Calculated properties

At the HSE06-D3(BJ) on r2SCAN+rVV10 geometries level, a bilayer of PtSSe (Se-Pt-S from the bottom) on H-MoTe2 in AbA AbC stacking (sites lettered from the bottom, anions in capitals, strained to a common lattice) (remark: not checked against measurements; sensitive to the layer spacing, which this method didn't relax) shows an energy with respect to AbA BcA stacking of 179.42 meV per unit cell.